With DFT-PBEsol, we obtain for TiFe2Ge (Fm-3m, #225) (fixed HfFe2Ge cell) (remark: doubtful: differences from other cells or methods may come from unequal k-meshes, smearings or other settings) a modulus of rigidity (Hill average) of 98.57 GPa, a Young's modulus E in the Hill approximation of 241.5 GPa, a second-order elastic constant C11 of 286.8 GPa, a second-order elastic constant C12 of 76.22 GPa and a second-order elastic constant C44 of 94.34 GPa.
Calculations on Fe8Co3Pt2Ni3 (Amm2, #38) with PET-OMat-S (machine-learned potential) yield a modulus of rigidity (Hill average) of 62.68 GPa, a Young's modulus E in the Hill approximation of 167.2 GPa, a ν_VRH of 0.334, a polycrystalline longitudinal sound velocity of 4.944 km/s, a vt (polycrystal) of 2.471 km/s and a Debye temperature derived from elastic moduli of 360.2 K.
Calculations on Ta5WCo4 (P4/mmm, #123) (fixed Ta5WMo4 cell) with MACE-MPA-0 (machine-learned potential) yield a modulus of rigidity (Hill average) of 29.25 GPa, a Young's modulus E in the Hill approximation of 80.92 GPa, a second-order elastic constant C11 of 170.4 GPa, a second-order elastic constant C12 of 94.19 GPa, a second-order elastic constant C13 of 105.0 GPa and a second-order elastic constant C33 of 115.2 GPa.
Calculations on TaPtCu2 (Pmmn, #59) with SevenNet-l3i5 (machine-learned potential) yield a modulus of rigidity (Hill average) of 48.73 GPa, a Young's modulus E in the Hill approximation of 134.5 GPa, a ν_VRH of 0.380, a polycrystalline longitudinal sound velocity of 4.147 km/s, a vt (polycrystal) of 1.827 km/s and a Debye temperature derived from elastic moduli of 252.9 K.
With CHGNet 0.3.0 (machine-learned potential), we obtain for TiAg3 (I4/mmm, #139) a modulus of rigidity (Hill average) of 33.81 GPa, a Young's modulus E in the Hill approximation of 92.56 GPa, a second-order elastic constant C11 of 140.9 GPa, a second-order elastic constant C12 of 110.5 GPa, a second-order elastic constant C13 of 101.1 GPa and a second-order elastic constant C33 of 150.0 GPa.
With MACE-MPA-0 (machine-learned potential), we obtain for MgCdHg4S2Se4 (P1, #1) a modulus of rigidity (Hill average) of 13.85 GPa, a Young's modulus E in the Hill approximation of 37.44 GPa, a ν_VRH of 0.351, a polycrystalline longitudinal sound velocity of 3.093 km/s, a vt (polycrystal) of 1.481 km/s and a Debye temperature derived from elastic moduli of 161.6 K.
Calculations on Y2CuO4 (I4/mmm) with MACE-MPA-0 (machine-learned potential) yield a modulus of rigidity (Hill average) of 56.57 GPa, a Young's modulus E in the Hill approximation of 150.8 GPa, a second-order elastic constant C11 of 273.9 GPa, a second-order elastic constant C12 of 147.6 GPa, a second-order elastic constant C13 of 69.64 GPa and a second-order elastic constant C33 of 246.9 GPa.
With PET-OMAD-S (machine-learned potential), we obtain for GaB3P2Sb2 (Amm2, #38) a modulus of rigidity (Hill average) of 59.86 GPa, a Young's modulus E in the Hill approximation of 150.9 GPa, a ν_VRH of 0.261, a Vickers hardness (empirical model) of 9.039 GPa, a polycrystalline longitudinal sound velocity of 5.995 km/s and a vt (polycrystal) of 3.412 km/s.
Calculations on Rb2ZnF2I2 (I4/mmm, #139) with DFT-PBEsol yield a modulus of rigidity (Hill average) of 7.31 GPa, a Young's modulus E in the Hill approximation of 19.16 GPa, a second-order elastic constant C11 of 34.05 GPa, a second-order elastic constant C12 of 30.57 GPa and a second-order elastic constant C13 of 4.41 GPa.
With PET-OMat-S+D3(BJ) (machine-learned potential), we obtain for Cd2SnGeP4 (P1) a modulus of rigidity (Hill average) of 28.74 GPa, a Young's modulus E in the Hill approximation of 74.96 GPa, a highest phonon frequency at q = 0 for the cell used in the calculation of 394.0 cm^-1, an energy relative to the ordered I-4 structure of 45.64 meV atom⁻¹, a ν_VRH of 0.304 and a polycrystalline longitudinal sound velocity of 4.661 km/s.
Calculations on Cu2ZnSnO4 (P1, #1) with SevenNet-0 (machine-learned potential) yield a modulus of rigidity (Hill average) of 28.08 GPa, a Young's modulus E in the Hill approximation of 78.10 GPa, a highest phonon frequency at q = 0 for the cell used in the calculation of 675.8 cm^-1, an energy relative to the ordered C2/m structure of 14.05 meV atom⁻¹, a ν_VRH of 0.391 and a polycrystalline longitudinal sound velocity of 5.108 km/s.
With SevenNet-0 (machine-learned potential), we obtain for MgSnN2 (R-3m, #166) a modulus of rigidity (Hill average) of 45.10 GPa, a Young's modulus E in the Hill approximation of 125.3 GPa, a second-order elastic constant C11 of 317.0 GPa, a second-order elastic constant C12 of 146.2 GPa, a second-order elastic constant C13 of 111.4 GPa and a second-order elastic constant C33 of 331.4 GPa.
Calculations on Ni7Cd (Fm-3m, #225) with MACE-MPA-0 (machine-learned potential) yield a modulus of rigidity (Hill average) of 77.74 GPa, a Young's modulus E in the Hill approximation of 202.8 GPa, a second-order elastic constant C11 of 231.8 GPa, a second-order elastic constant C12 of 142.9 GPa, a second-order elastic constant C44 of 113.0 GPa and a ν_VRH of 0.304.
Calculations on fluorite NpO2 with DFT-r2SCAN (remark: doubtful) yield a modulus of rigidity (Hill average) of 69.14 GPa, a Young's modulus E in the Hill approximation of 187.1 GPa, a second-order elastic constant C11 of 395.4 GPa, a second-order elastic constant C12 of 121.2 GPa, a second-order elastic constant C44 of 42.07 GPa and a ν_VRH of 0.353.
With SevenNet-l3i5 (machine-learned potential), we obtain for Co7Ni3 (C2/m, #12) a modulus of rigidity (Hill average) of 91.30 GPa, a Young's modulus E in the Hill approximation of 234.9 GPa, a ν_VRH of 0.287, a polycrystalline longitudinal sound velocity of 5.810 km/s, a vt (polycrystal) of 3.177 km/s and a Debye temperature derived from elastic moduli of 477.1 K.
With MACE-MPA-0 (machine-learned potential), we obtain for LaLuSbBi (R3m, #160) a modulus of rigidity (Hill average) of 29.77 GPa, a Young's modulus E in the Hill approximation of 75.10 GPa, a second-order elastic constant C11 of 90.77 GPa, a second-order elastic constant C12 of 30.76 GPa, a second-order elastic constant C13 of 37.82 GPa and a second-order elastic constant C33 of 77.75 GPa.